Calculated properties

WC run on Ta3Zr3Sb2 in Pmm2, #25, in the Ta3Nb3Sb2 lattice finished: electronic density of states near the Fermi level (within about 0.2 eV) = 1.158 states/eV per atom
LDA run on Mn2InB2 in Cmmm, #65, +5.4% shear, axes [001] and [100] finished: electronic density of states near the Fermi level (within about 0.2 eV) = 0.731 states/eV per atom
LDA run on Ti2TaPd3Si3 in Amm2, #38 finished: electronic density of states near the Fermi level (within about 0.2 eV) = 0.498 states/eV per atom
LDA run on L12-ordered CuPt3, +2.4% shear, axes [110] and [001] finished: electronic density of states near the Fermi level (within about 0.2 eV) = 0.775 states/eV per atom, strain energy = 3.121 meV atom⁻¹
PW91 run on copper monoxide in P4_2/mmc, #131 finished: electronic density of states near the Fermi level (within about 0.2 eV) = 0.557 states/eV per atom, mean carrier speed at the Fermi energy = 2.965 10⁵ m/s
PBEsol run on Mo3Mn3Pt2 in P-6m2, #187 finished: electronic density of states near the Fermi level (within about 0.2 eV) = 0.969 states/eV per atom
PBEsol run on PdCoNi in I4mm, #107 finished: electronic density of states near the Fermi level (within about 0.2 eV) = 1.276 states/eV per atom, mean carrier speed at the Fermi energy = 1.866 10⁵ m/s, electron spin polarization in an energy window around EF = -79.40 %, largest local magnetic moment (spin contribution) = 1.908 μB
r2SCAN run on AuAg3In2 in P-6m2, #187 finished: electronic density of states near the Fermi level (within about 0.2 eV) = 0.218 states/eV per atom
PBE run on TaWS4, nanosheet, uniaxial strain εxx = +3%, x ∥ shortest lattice vector finished: electronic density of states near the Fermi level (within about 0.2 eV) = 0.389 states/eV per atom, strain energy = 9.817 meV atom⁻¹, uniaxial stress (tension positive) = 3.270 N/m
optB88-vdW run on HfWN2 in P-6m2, #187, +4.5% biaxial strain parallel to (0001) finished: electronic density of states near the Fermi level (within about 0.2 eV) = 0.443 states/eV per atom, mean carrier speed at the Fermi energy = 3.448 10⁵ m/s, strain energy = 66.83 meV atom⁻¹, mean in-plane stress (negative in compression) = 20.31 GPa
PBE run on stannous telluride in Fm-3m, #225, in the GeTe lattice (remark: doubtful) finished: electronic density of states near the Fermi level (within about 0.2 eV) = 0.042 states/eV per atom
PBE run on MoZrTi2Si4 in Pmmm finished: electronic density of states near the Fermi level (within about 0.2 eV) = 0.507 states/eV per atom
rev-vdW-DF2 run on W3Ag in P2/m, at 5 GPa finished: electronic density of states near the Fermi level (within about 0.2 eV) = 0.632 states/eV per atom
LAK run on LaNi2Si3 in P6/mmm, #191, +2.4% biaxial strain parallel to (0001) finished: electronic density of states near the Fermi level (within about 0.2 eV) = 0.468 states/eV per atom
r2SCAN+rVV10 run on PdIn3 in Immm, #71 finished: electronic density of states near the Fermi level (within about 0.2 eV) = 0.373 states/eV per atom
PBEsol run on Ga4As3Bi in Pmm2, #25, -0.75% biaxial strain parallel to (001) finished: electronic density of states near the Fermi level (within about 0.2 eV) = 0.023 states/eV per atom, strain energy = 0.948 meV atom⁻¹, mean in-plane stress (negative in compression) = -0.741 GPa
LDA run on ScY in P-6m2, #187 finished: electronic density of states near the Fermi level (within about 0.2 eV) = 1.903 states/eV per atom, mean carrier speed at the Fermi energy = 2.585 10⁵ m/s
WC run on TiNbN2 in C2/m, #12, +1.5% uniaxial deformation along [010] finished: electronic density of states near the Fermi level (within about 0.2 eV) = 0.405 states/eV per atom
r2SCAN run on HfTiSi4 in F222, #22 finished: electronic density of states near the Fermi level (within about 0.2 eV) = 0.326 states/eV per atom
LDA run on AuSbTe2 in R3m, #160, -1% biaxial strain parallel to (0001) finished: electronic density of states near the Fermi level (within about 0.2 eV) = 0.556 states/eV per atom, mean carrier speed at the Fermi energy = 8.733 10⁵ m/s
PBE run on AuIn in Pm-3m, #221 finished: electronic density of states near the Fermi level (within about 0.2 eV) = 0.433 states/eV per atom, energy relative to the P4/mmm phase = -3.68 meV atom⁻¹
r2SCAN+rVV10 run on CrCoAs in P4/nmm finished: electronic density of states near the Fermi level (within about 0.2 eV) = 0.852 states/eV per atom, electron spin polarization in an energy window around EF = 59.81 %, largest local magnetic moment (spin contribution) = 2.595 μB
PBE run on rock-salt LaP in Fm-3m (remark: doubtful) finished: electronic density of states near the Fermi level (within about 0.2 eV) = 0.081 states/eV per atom
LDA run on NiPdGe2 in Pmn2_1, #31, (001) plane strained biaxially by -4.5%, remaining dimensions unchanged finished: electronic density of states near the Fermi level (within about 0.2 eV) = 0.256 states/eV per atom, strain energy = 74.80 meV atom⁻¹, mean in-plane stress (negative in compression) = -21.16 GPa
PBEsol run on Ca2MnVO6 in P4/mmm, #123 finished: electronic density of states near the Fermi level (within about 0.2 eV) = 0.219 states/eV per atom, electron spin polarization in an energy window around EF = -31.94 %, G_VRH = 108.3 GPa, VRH Young's modulus = 271.1 GPa, largest local magnetic moment (spin contribution) = 2.321 μB
PBE run on SnGeN2 in I-42d, #122, pressure: 3 GPa finished: electronic density of states near the Fermi level (within about 0.2 eV) = 0.019 states/eV per atom
PBE+D3(BJ) run on Ti2P2As3I3 in Cm, #8, -1.5% uniaxial deformation along [010] finished: electronic density of states near the Fermi level (within about 0.2 eV) = 0.397 states/eV per atom, strain energy = 1.077 meV atom⁻¹, uniaxial normal stress (compression negative) = -0.935 GPa
PBE run on HfWO4 in Cmmm, #65, -3% [001] uniaxial strain, lateral dimensions fixed finished: electronic density of states near the Fermi level (within about 0.2 eV) = 0.662 states/eV per atom, strain energy = 11.79 meV atom⁻¹, uniaxial normal stress (compression negative) = -10.45 GPa
AM05 run on Cd3B2Si3C2 in P-6m2, #187 finished: electronic density of states near the Fermi level (within about 0.2 eV) = 0.245 states/eV per atom
PBEsol run on KLaTiNbO6 in F-43m, #216, in the KLaZrNbO6 lattice finished: electronic density of states near the Fermi level (within about 0.2 eV) = 0.240 states/eV per atom
LDA run on MoReSe4 in P-6m2, #187 finished: electronic density of states near the Fermi level (within about 0.2 eV) = 0.627 states/eV per atom, largest local magnetic moment (spin contribution) = 0.000 μB
PBEsol run on Co4GaGe3 in R3, #146, (11-20) plane strained biaxially by +2%, remaining dimensions unchanged finished: electronic density of states near the Fermi level (within about 0.2 eV) = 0.716 states/eV per atom, electron spin polarization in an energy window around EF = -56.37 %, largest local magnetic moment (spin contribution) = 0.287 μB, mean in-plane stress (negative in compression) = 7.556 GPa